Computed values

Formula & Symmetry & Case & Theory & Remark & Result \\
\hline
Br-adsorbed Ge(100) (θ = 6.3 Br/nm², clean starting surface: p(2×2), buckled dimers) & - & surface area of 1.28 nm² per cell & HSE06//r²SCAN+rVV10 & r2SCAN+rVV10 missed its lab check on level shifts & valence-band maximum (VBM) of the upper half-slab on the absolute vacuum scale -6.28 eV; local LUMO energy in the slab's upper half (vacuum level as zero) -4.58 eV \\
HfN & Fm-3m, no. 225 & diffusion of interstitial Ag & r²SCAN & - & Bader charge of Ag in the lowest-energy configuration -1.11 e; magnetic moment of the silver atom in the minimum-energy configuration 0.0 μB; defect relaxation volume in the ground state 27.6 Å³; shortest Ag–N interatomic distance in the most stable configuration 2.03 angstrom; shortest Ag–Hf interatomic distance in the most stable configuration 2.44 angstrom \\
SiMe3Cl adsorbed on bare TiN(111), ending in Ti & - & molecular adsorption, coverage 1.08 nm⁻² & r²SCAN+rVV10 & this method missed its lab check; the slab's magnetism is unchecked; the slab's magnetism is probably much exaggerated; at best metastable, as a reacted form is lower in r2SCAN+rVV10 & adsorption energy, defined as E(adsorbate/surface) − E(surface) − E(free adsorbate) -0.90 eV \\
gas-phase fragmentation of the MoO2FCl⁻ anion to F⁻ and neutral MoO2Cl & - & - & ωB97M-V//ωB97X-D3(BJ) & not checked against measurements & ΔE_diss(0 K) 4.64 eV \\
CF2 adsorbed on a freestanding MoS2 monolayer with one S vacancy per 16 top-layer S sites & - & molecular adsorption, coverage 0.72 nm⁻² & r²SCAN+rVV10 & - & Q_Bader(adsorbate), net -0.76 e; ΔE_vac on adsorption 0.03 eV \\
amorphous InGaZnO4 of low density (4.75 g/cm³) & - & O atom (bonded to 2 In and 1 Zn; to 2 In, 1 Ga and 1 Zn without the defect; 2.94 Å from the defect) at an O vacancy (charge 0; the missing O was bonded to 1 In and 1 Ga; nearest metals In at 1.6 Å, Ga at 1.6 Å, In at 3.2 Å, Zn at 3.6 Å and Ga at 3.8 Å) & r²SCAN & such values missed their lab check; a learned potential made the glass & C_Q(¹⁷O) 3.98 MHz; EFG asymmetry parameter η 0.73 \\
gas-phase reaction Si(OMe)3(dmae) → Si(OMe)3 + dmae & - & dmae: 2-dimethylaminoethoxo & a collision-limit estimate on r²SCAN-D4//PBE0-D3(BJ) & not checked against measurements & common logarithm of an upper bound on the high-pressure-limit rate constant in s⁻¹ at 200 °C -30.0; common logarithm of an upper bound on the high-pressure-limit rate constant in s⁻¹ at 300 °C -21.0; common logarithm of an upper bound on the high-pressure-limit rate constant in s⁻¹ at 400 °C -14.8 \\
a-ZrO2/a-Al2O3 stack & - & O atom (bonded to 2 Al at 1.84 to 1.92 Å and 1 Zr at 2.10 Å; 2.2 Å from the defect's centre; 0.4 Å into the amorphous Al2O3 from the interface) at an O vacancy (charge +2; 0.6 Å into the amorphous ZrO2 from the interface) in a stack & r²SCAN ΔSCF on HSE06 geometries & atoms' shifts narrowly missed their lab check; one small model of the interface; includes a wider rearrangement of the stack & O 1s binding energy shift with respect to the same atom without the defect 1.21 eV \\
bare α-Al2O3(0001) & - & O atom (bonded to H and C, and to Al of the surface) of intact adsorbed MeOH, coverage 0.73 per nm² & r²SCAN ΔSCF on r²SCAN+rVV10 geometries & not checked against measurements & O 1s core-level shift relative to O bonded to H and C in gas-phase methanol 1.22 eV; initial-state part of the O 1s shift (relative to O bonded to H and C in gaseous MeOH) 2.58 eV; final-state (screening) part of the O 1s shift (relative to O bonded to H and C in gaseous MeOH) -1.36 eV \\
an isolated pair of neutral Ni and Br atoms & - & lowest electronic state found, relative to the separate atoms & scalar-relativistic r²SCAN & not checked against measurements & interaction energy ΔE_int at 1.2 Å 36.35 eV; interaction energy ΔE_int at 1.3 Å 21.49 eV; interaction energy ΔE_int at 1.4 Å 12.02 eV; interaction energy ΔE_int at 1.5 Å 5.943 eV; interaction energy ΔE_int at 1.6 Å 2.056 eV; interaction energy ΔE_int at 1.8 Å -1.888 eV \\
wurtzite (B4) ZnO with a bare (10-10) surface & - & surface Zn atom (bonded to 3 O, and to Cl of the adsorbate; level with the adsorbate-free surface's top heavy atom; one of 4 alike) beside the adsorbed product of the step HfCl4 → HfCl3* + Cl*, coverage 0.75 × 10¹⁴ cm⁻² & PBEsol ΔSCF on r²SCAN+rVV10 geometries & its lab check passed, but had no case like this; its calibration, in a metal, may not carry over; the product may have lower forms & E_B(Zn 2p3/2) (adsorbate-free surface E_vac = 0, calibrated to one experimental line) 1026.43 eV \\
amorphous Ga-Zn-O with Ga:Zn = 1:2 & - & Ga atom (bonded to 4 O; 3.93 Å from the defect) at an O vacancy holding one H (charge +1; as H on metal; the missing O was bonded to 4 Zn; nearest metals Zn at 1.8 Å, Zn at 2.0 Å, Zn at 2.5 Å, Zn at 3.0 Å and Ga at 3.0 Å) & LAK on r²SCAN geometries & such values missed their lab check; a learned potential made the glass & ⁷¹Ga quadrupole coupling constant (C_Q) -13.6 MHz \\